Computed values

CsYSnCl$_6$ (space group P312)
functional: DFT-HSE06
remark: doubtful: it includes the strain energy of another functional's geometry
enthalpy of formation: -2.0 eV per atom